We ran SCAN on TaNb3N4 (Pmm2) (-3% uniaxial strain along [010]) and found that its calculated band-gap energy is 0.46 eV.
When TiSiO₄ (Cmmm) is calculated with DFT (PBE), the calculated E_g (direct) is 1.119 eV.
We ran PW91 on Ni4AgCuBi2 (Pm) and found that its electronic DOS in a window of about ±0.2 eV centered on the Fermi energy is 0.733 states/eV per atom.
When TiSnS₄ (P3̄m1) is calculated with PBE+D3(BJ), the calculated E_g (direct) is 0.537 eV.
We ran DFT (PBE) on Cd3Zn3SSe5 (P3m1) (remark: doubtful: it includes the strain energy of another functional's geometry) and found that its ΔH_f is -0.64 eV/atom.
When PtSn₃P₂ (P1) is calculated with DFT (PBE), the V/N is 23.9 A^3/atom.
When In2GaAlN4 (Fmm2) is calculated with DFT (PBEsol), the calculated band-gap energy is 0.71 eV.
When LaLuO₃ (P3m1) (ε_[0001] = +1%, uniaxial) is calculated with DFT (PBEsol), the lowest optical phonon frequency at Γ (imaginary shown as negative) is 98.02 cm-1, the mean clamped-ion dielectric constant is 4.763, the long-wavelength index of refraction (isotropic average) is 2.182 and the extraordinary minus ordinary refractive index is -0.038.
We ran DFT (PBE) on In₂GaAlS₆ (P6̄m2) (P = 0.5 GPa) and found that its calculated band-gap energy is 0.22 eV.
We ran DFT (PBE) on YTiO₃ (P6₃/mmc) (cell parameters taken from YScO₃) and found that its electronic DOS in a window of about ±0.2 eV centered on the Fermi energy is 0.578 states/eV per atom, its spin polarisation near the Fermi level is 51.58 % and its maximum site-projected spin moment is 0.206 μ_B. In the lab, unstrained YTiO3 (Pnma) shows an ordered moment of 0.77 μB (powder, for Ti, low temperature, neutron diffraction).
We ran MACE-MPA-0 (machine-learned potential) on TiMoSi₄ (F222) (ε_[100] = -2%, uniaxial) and found that its ΔE vs. the undeformed cell is 5.669 meV/atom and its σ (uniaxial, tension positive) is -6.760 GPa.
We ran DFT (PBE) on an atomically thin sheet of TaO₂ and found that its mean nearest-neighbor separation is 2.088 Å, its separation of the outermost nuclei along the surface normal is 2.369 Å, its cell length a is 2.978 Å and its avg. NN distance at the Ta site (6 neighbors) is 2.088 Å.
We ran DFT (LDA) on MgCdZn₂O₄ (Pmm2) ((100) in-plane biaxial strain of -1%) (remark: without LO-TO splitting) and found that its maximum zone-center phonon frequency (no LO-TO splitting) is 579 cm-1.
When zinc-blende ZnS is calculated with Stillinger-Weber (force field), the bulk modulus B_0 is 79 GPa. Experiment gives ZnS (F-43m) a bulk modulus of 77.1 GPa (sphalerite, 298 K, adiabatic).
When ScInO₃ (R32) is calculated with SevenNet-l3i5 (machine-learned potential), the V/N is 12.6 A^3/atom.
We ran GW (G₀W₀@LDA) on HfSnS₄ (P3m1) (under biaxial strain of +2% in the (0001) plane, other dimensions fixed) and found that its calculated E_g (direct) is 2.655 eV.
When Mg₂CrNO₆ (Cmcm) is calculated with PBE+U, the cell length a is 7.881 Å, the lattice parameter b is 11.59 Å and the c-axis length is 5.059 Å.
When Cd4HgSe5 (Imm2) (on the lattice of Cd4HgS5) is calculated with DFT (PBEsol), the mean nearest-neighbor separation is 2.523 Å and the avg. NN distance at the Se site (4 neighbors) is 2.526 Å.
When Ru₃RhCo₂Al₆ (Cm) ((001) in-plane biaxial strain of -2.4%) is calculated with DFT (PBE) (remark: doubtful), the electronic DOS in a window of about ±0.4 eV centered on the Fermi energy is 0.463 states/eV per atom.
We ran DFT (PBEsol) on In₃Ga₅N₈ (Pm) and found that its cell length a is 5.378 Å, its lattice parameter b is 6.613 Å, its c-axis length is 5.752 Å, its crystallographic density D_x is 6.535 g/cm3, its mean nearest-neighbor separation is 1.980 Å and its conventional unit-cell parameter β is 90.09 degrees.
We ran rev-vdW-DF2 on Ga₂ScB₃P₆ (P3m1) and found that its ΔH_f is -0.04 eV/atom.
When CoAg (P63/mmc) (on the lattice of CoPd) is calculated with DFT (PBEsol), the magnetization M is 0.82 μB/atom.
When Ge₅SiN₈ (R3̄m) ((0001) in-plane biaxial strain of -1.5%) is calculated with HSE06@PBE, the calculated E_g (direct) is 3.293 eV.
When MoSSe (P6̄m2) ((0001) in-plane biaxial strain of +1.5%) is calculated with PBE+D3(BJ), the V/N is 18.9 A^3/atom.